DFT results

## B2 zirconium cobalt
r²SCAN results
root-mean-square Fermi velocity: 5.62 ×10⁵ m/s